{"formula": "amorphous Ge28Se72", "xc": "DFT (r2SCAN)", "remark": "a learned potential made the glass", "static dielectric constant": 8.10}
{"formula": "amorphous 51.4HfO2·21.5Ta2O5·17.4Al2O3·9.7ZrO2", "xc": "DFT (r2SCAN)", "remark": "a learned potential made the glass", "static dielectric constant": 15.8}
{"formula": "amorphous (SiO2)0.901(P2O5)0.099", "xc": "DFT (r2SCAN)", "remark": "a learned potential made the glass", "static dielectric constant": 4.06}
{"formula": "amorphous 54.4La2O3·40TiO2·5.6Al2O3", "xc": "DFT (r2SCAN)", "remark": "a learned potential made the glass", "static dielectric constant": 23.3}